Simulation summary

Compound  Space group  Case  Method  Remark  Mean atomic volume [A^3/atom]
ordered Ta0.5Nb0.5WC  Pm  -  SG4  -  13.0
PdNiMnO6  P312  -  optB86b-vdW+U  -  10.7
SrLaPd4As4  Cmmm  -  r2SCAN  -  19.7
Al5InSb6  C222  -  optPBE-vdW  -  31.5
GaTi5  Cmmm  +3% uniaxial strain along [001]  SevenNet-0 (machine-learned potential)  doubtful: it relaxed to a cell whose proportions differ from the given one's by over 8%  16.7
AgYSrS3  Cmcm  -  PET-OMat-S (machine-learned potential)  -  23.3
AgRbH2I4  I222  -  r2SCAN+D3(BJ)  -  33.3
ZrVSb  I4/mmm  -  r2SCAN+SOC  -  19.5